[GGA-PBEsol] zinc-blende CuCl (space group F-43m) (remark: doubtful): long-wavelength refractive index (mean over directions) = 2.432 [observed: refractive index 1.93 (visible light)]